α-cristobalite SiO2(101) with 4.9 single silanols per nm², band of the O-H stretch of weakly hydrogen-bonded OH bonded to Al and Si (one mode per cell) at the reacting site before the step Al-O-H* + HfCl4 → Al-O-HfCl3* + HCl (earlier: AlMe3 monomer binds at O-H and loses Me as CH4, then H2O replaces the grafted group's Me with OH, releasing CH4 (twice)), 1.6 nm² cell / rev-vdW-DF2 (remark: not checked against measurements) / surface-normal component of the infrared intensity per cell: 1.1 km/mol